Computed values

## NbPt3S6Se2 (space group P2/m)
PBE results
remark: doubtful: it includes the strain energy of another functional's geometry
formation energy from the elements: -0.43 eV/atom

## NbMoV2O8 (space group Pmmm)
PBEsol results
remark: doubtful: it includes the strain energy of another functional's geometry
formation energy from the elements: -2.30 eV/atom

## TiSiC2 (space group P3m1)
r²SCAN results
formation energy from the elements: -0.28 eV/atom

## CuCrOS (space group Pm)
PBE results
remark: doubtful: it includes the strain energy of another functional's geometry
formation energy from the elements: -0.86 eV/atom

## SrHfS6, sheet
r²SCAN results
remark: doubtful: it includes the strain energy of another functional's geometry
formation energy from the elements: -0.95 eV/atom

## In3ScAl2N6 (space group P31m)
PBEsol results
formation energy from the elements: -0.75 eV/atom

## HfTiTe4 (space group Cmmm)
LDA results
remark: doubtful: it includes the strain energy of another functional's geometry
formation energy from the elements: -0.60 eV/atom

## Pb4SSe3 (space group Pmmm)
PBE results
remark: doubtful: it includes the strain energy of another functional's geometry
formation energy from the elements: -0.56 eV/atom

## Co2NiPt2CuAl6 (space group Pmm2)
PBE results
remark: doubtful: it includes the strain energy of another functional's geometry
formation energy from the elements: -0.63 eV/atom

## stannite Cu2HgSiTe4 (space group I-42m)
PBE results
remark: doubtful: it includes the strain energy of another functional's geometry
formation energy from the elements: -0.12 eV/atom

## cadmium telluride (space group P3m1)
PET-OMat-S (machine-learned potential) results
remark: doubtful: it includes the strain energy of another functional's geometry
formation energy from the elements: -0.19 eV/atom
experiment: CdTe (F-43m): formation enthalpy = -23.5 kcal/mol, or -0.51 eV/atom (298 K)

## Sn3Si5 (space group P3m1)
LAK results
formation energy from the elements: 0.28 eV/atom

## Ce3Ga (space group Pm-3m)
r²SCAN results
remark: doubtful: it includes the strain energy of another functional's geometry
formation energy from the elements: -0.29 eV/atom

## TiMoN2 (space group P3m1)
PBE results
remark: doubtful: it includes the strain energy of another functional's geometry
formation energy from the elements: -0.76 eV/atom

## Pb8SSe3Te4 (space group C2/m)
PET-MAD-S 1.6 (machine-learned potential) results
formation energy from the elements: -0.59 eV/atom

## WMoSe4 (space group P3m1)
vdW-DF-cx results
remark: doubtful: it includes the strain energy of another functional's geometry
formation energy from the elements: -0.39 eV/atom